Calculated properties

We ran r2SCAN on chlorine at the Σ27 (115)[11̄0] symmetric tilt grain boundary in fcc Cu (sitting substitutionally on Cu positions, solute excess counted as 1.0 solute atoms per nm²) (remark: may depend on the cell's size; the solute changed the boundary's structure) and found that its minimum Cl-Cu distance is 2.37 Å, its Bader charge of the Cl solute is -0.59 e and its change in grain boundary normal expansion with respect to the clean boundary is 0.34 Å. When an O atom (bonded to 1 In and 2 Ga; 2.21 Å from the defect) at interstitial H (charge +1; as a hydroxyl; nearest metals Zn at 2.4 Å, Zn at 2.5 Å, In at 2.6 Å, Ga at 2.6 Å and Ga at 2.8 Å) in a-InGaZnO (In:Ga:Zn = 4:1:1) is calculated with r2SCAN (remark: not checked against measurements; a learned potential made the glass; without the cell's charged background, about 0.2 eV higher per unit of positive charge; with the core hole its sign may differ), the initial-state ΔBE(O 1s) vs. the O mean in the defect-free film is 0.41 eV and the initial-state O 1s core-level shift (CLS) from the same atom's binding energy in the pristine structure is 0.16 eV. We ran harmonic transition-state theory on rev-vdW-DF2 on the reaction SiH₂I₂* → SiH₂I* + I* on Si-terminated TaSi₂(101̄2) precovered with 6.5 I per nm² (surface cell area 1.53 nm²) (remark: this method missed its lab check on clean surfaces' barriers; the surface itself rearranges; an adsorbed state may be short-lived; it may split as it lands; the barrier may be far too high, as the path may not begin at the reactant's lowest pose; the layer rearranges into a higher form than its reference, and a lower one may exist; the search may have missed a lower arrangement of the layer) and found that its log10 kf(200 °C) in s⁻¹ is -11.8, its log10 kf(300 °C) in s⁻¹ is -7.6 and its log10 kf(400 °C) in s⁻¹ is -4.7. We ran r2SCAN on a Ga atom (bonded to 5 O; 3.60 Å from the defect) at an O vacancy holding one H (charge -1; as H on metal; the missing O was bonded to 3 Ga; nearest metals Ga at 1.6 Å, Ga at 1.8 Å, Ga at 2.5 Å, Ga at 3.4 Å and Ga at 3.6 Å) in non-crystalline In-Ga oxide of metal composition In:Ga = 1:5 (remark: such values missed their lab check; a learned potential made the glass; metals trap two of the electrons, and in HSE06 such forms are almost never as stable as charge +1) and found that its C_Q(⁷¹Ga) is -16.6 MHz and its quadrupole asymmetry parameter η is 0.57.